Computed values

* ordered Ba0.25Sr0.25Ca0.5TiO3 [I4/mmm], under biaxial strain of +1% in the (001) plane: GGA-PBE strain perpendicular to the (001) plane -0.607 %